First-principles data

BLYP run on cubic ScTiMn4 [F-43m], up-up-down-down magnetic structure (remark: doubtful: the cell isn't fully relaxed) finished: net spin moment = 0.00 μB per atom
DFT-r2SCAN run on Magnéli phase V8O15 finished: net spin moment = 0.43 μB per atom
DFT-PBEsol run on rhombohedral Mn12Si5 [R32] finished: net spin moment = 0.95 μB per atom
DFT-PBEsol run on tetragonal manganese sulfide (MnS) [P4_2/mnm], constrained to the CdS lattice finished: net spin moment = 2.50 μB per atom
DFT-PBEsol run on Co3Ni3Cu2 [Pmn21], +0.75% shear strain between [010] and [100] finished: net spin moment = 0.82 μB per atom
DFT-PBEsol run on rhombohedral CoAg [R-3m], under 8 GPa finished: net spin moment = 0.82 μB per atom
v2-sregTM run on tetragonal Cr3HfCN3 [P4/mmm] finished: net spin moment = 1.01 μB per atom
DFT-r2SCAN run on tetragonal Ni3Fe4 [I4/mmm] finished: net spin moment = 1.91 μB per atom
DFT (LDA) run on cubic ErNiAs [F-43m] finished: net spin moment = 0.95 μB per atom
DFT-HSE06 run on rhombohedral OsTlBr6 [R-3m], uniaxial [11-20] strain of +1.5%, laterally clamped finished: net spin moment = 0.00 μB per atom
DFT-PBEsol run on orthorhombic CoSeS [Pmn2_1], (110)-layered antiferromagnetic order finished: net spin moment = 0.00 μB per atom
DFT-r2SCAN run on trigonal MgDy2S3 [P-3m1] finished: net spin moment = 1.48 μB per atom